crystal	space group	case	functional	remark	result
Ti2N2O	Cmc21	-	MACE-MPA-0+D3(BJ) (machine-learned potential)	without LO-TO splitting	top zone-centre optical mode 750 cm-1
S3 Se1 Ti1 W1	P3m1	-	LDA	-	cell volume per atom 17.9 Å³ per atom
Au4 P2 Pb1 Sb2 Si1	Amm2	-	PET-OMat-S (machine-learned potential)	-	E_form 0.13 eV/atom
Cd1 Cs4 F12 Ni3	R-3m	biaxial ε_∥ = +2.4%, (0001) plane	PBEsol	-	total magnetic moment per atom 0.30 Bohr magnetons per atom